First-principles data

Q: What does DFT-PBEsol give for MoRu3Co2 [P-6m2, No. 187]?
A: The formation enthalpy is 0.15 eV/atom.

Q: What does MACE-MPA-0 (machine-learned potential) give for Ta4VC4 [I4/m, No. 87]?
A: The formation enthalpy is -0.64 eV/atom.

Task: estimate the DFT (r2SCAN) result for Co3Pd [P-6m2] (spins ferromagnetic) (remark: doubtful: it includes the strain energy of another functional's geometry).
Answer: formation enthalpy 0.06 eV/atom

Task: estimate the DFT (LDA) result for UFe4B [P6/mmm, No. 191] (remark: doubtful: it includes the strain energy of another functional's geometry).
Answer: formation enthalpy -0.25 eV/atom

Q: What does DFT (r2SCAN) give for Zn2MoO4 [C2/c, No. 15]?
A: The formation enthalpy is -1.68 eV/atom.

Q: What does r²SCAN+rVV10 give for C4H4O2 [P21, No. 4]?
A: The formation enthalpy is -0.31 eV/atom.

Task: estimate the OFR2 result for CaCu2In [R-3m, No. 166].
Answer: formation enthalpy -0.19 eV/atom

Task: estimate the DFT (LDA) result for Os2Rh5Cu [I4/mmm, No. 139] (remark: doubtful: it includes the strain energy of another functional's geometry).
Answer: formation enthalpy 0.18 eV/atom

Task: estimate the DFT-PBEsol result for Co2PtNiSi2 [P-4m2, No. 115].
Answer: formation enthalpy -0.46 eV/atom

Q: What does DFT-PBEsol give for Cu2AuTe6 [P-31m]?
A: The formation enthalpy is -0.05 eV/atom.

Q: What does PET-OMat-S (machine-learned potential) give for Si5Se7 [C2/m, No. 12] (remark: doubtful: it relaxed to a cell whose proportions differ from the given one's by over 8%)?
A: The formation enthalpy is -0.12 eV/atom.

Q: What does DFT (r2SCAN) give for Ba2Ni3O8 [C2/m, No. 12]?
A: The formation enthalpy is -1.58 eV/atom.

Task: estimate the PET-MAD-S 1.6+D3(BJ) (machine-learned potential) result for K2CuAuC4 [P4/mmm, No. 123].
Answer: formation enthalpy 0.18 eV/atom

Q: What does DFT-PBEsol give for TlHF2 [R-3m]?
A: The formation enthalpy is -1.73 eV/atom.

Q: What does PET-OMat-S (machine-learned potential) give for Y2ScInN [P4/mmm, No. 123]?
A: The formation enthalpy is -1.08 eV/atom.

Q: What does OFR2 give for SrCa2Pt9 [R-3m, No. 166] (remark: doubtful: it includes the strain energy of another functional's geometry)?
A: The formation enthalpy is -0.76 eV/atom.

Task: estimate the hybrid DFT (HSE06) result for V10Cr [C2/m, No. 12] (remark: doubtful: it relaxed to a cell whose proportions differ from the given one's by over 8%).
Answer: formation enthalpy 0.06 eV/atom

Task: estimate the PET-MAD-S 1.6+D3(BJ) (machine-learned potential) result for AgAsF4 [P4/mmm, No. 123].
Answer: formation enthalpy -1.64 eV/atom

Q: What does SCAN give for BaCaRuInO6 [F-43m, No. 216] (remark: not the ground state; doubtful: it includes the strain energy of another functional's geometry)?
A: The formation enthalpy is -2.19 eV/atom.

Q: What does OFR2 give for PdInF6 [P21/c, No. 14] (remark: doubtful: it includes the strain energy of another functional's geometry)?
A: The formation enthalpy is -1.89 eV/atom.

Task: estimate the DFT-PBEsol result for Au4Ga [I-42m].
Answer: formation enthalpy 0.02 eV/atom

Q: What does TM give for CrCu3 [Pmmn, No. 59] (remark: not the ground state; doubtful: it includes the strain energy of another functional's geometry)?
A: The formation enthalpy is 0.24 eV/atom.

Q: What does DFT-PBEsol give for YAgAl [P-6m2, No. 187]?
A: The formation enthalpy is -0.45 eV/atom.

Task: estimate the DFT-PBEsol result for BaAlCuTe2Se [Cmc21, No. 36].
Answer: formation enthalpy -0.80 eV/atom

Q: What does hybrid DFT (HSE06) give for Ni3Fe [P63/mmc, No. 194]?
A: The formation enthalpy is -0.17 eV/atom.

Q: What does PET-OMat-S (machine-learned potential) give for Na2PdS2 [Cmc21, No. 36]?
A: The formation enthalpy is -0.86 eV/atom.

Task: estimate the rVV10 result for C26H16S2 [P21/c, No. 14].
Answer: formation enthalpy -0.07 eV/atom

Task: estimate the DFT (LDA) result for Hf4Fe3Rh [Pmmm, No. 47] (remark: doubtful: it includes the strain energy of another functional's geometry).
Answer: formation enthalpy -0.53 eV/atom

Task: estimate the MACE-MPA-0 (machine-learned potential) result for CrPd9Au2 [I4/mmm, No. 139].
Answer: formation enthalpy -0.06 eV/atom

Task: estimate the DFT (r2SCAN) result for Np3Tl [Pm-3m, No. 221].
Answer: formation enthalpy 0.04 eV/atom

Q: What does hybrid DFT (HSE06) give for Fe6PtPd [C2/m, No. 12] (atomic ordering with C2/m symmetry) (remark: doubtful: it includes the strain energy of another functional's geometry)?
A: The formation enthalpy is -0.19 eV/atom.

Task: estimate the WC result for Pb3CaO4 [Cmmm].
Answer: formation enthalpy -1.55 eV/atom